Calculated properties

According to DFT (r2SCAN), ZnSr2O2BrCl in I4mm has an absolute value of the nuclear quadrupole coupling constant of oxygen of 3.60 MHz, a highest O NQR frequency of 1.03 MHz, a main component V_zz of the EFG tensor at Br of 3.36 ×10²¹ V/m², a Br quadrupolar asymmetry parameter η_Q of 0.00, an absolute value of the nuclear quadrupole coupling constant of bromine of 25.1 MHz and a highest Br NQR frequency of 12.5 MHz.

At the DFT (r2SCAN) level, AlMnMg14 in Amm2 shows an absolute value of the nuclear quadrupole coupling constant of aluminum of 1.30 MHz and a highest Al NQR frequency of 0.381 MHz.

According to DFT (r2SCAN), ScCuAu2 in Pmmn has an absolute value of the nuclear quadrupole coupling constant of copper of 8.47 MHz and a highest Cu NQR frequency of 4.55 MHz.

At the DFT (r2SCAN) level, Ga2Zn2Sr3 in C2/m shows an absolute value of the nuclear quadrupole coupling constant of gallium of 14.4 MHz and a highest Ga NQR frequency of 7.20 MHz.